First-principles data

[PET-OMat-S (machine-learned potential)] Cu2Mg3Ca2 in C2/m: lowest Γ-point phonon frequency excluding acoustic modes (imaginary reported as negative) = 83.37 1/cm
[MACE-MPA-0 (machine-learned potential)] NiCo2Rh in Pmm2: lowest Γ-point phonon frequency excluding acoustic modes (imaginary reported as negative) = 113.9 1/cm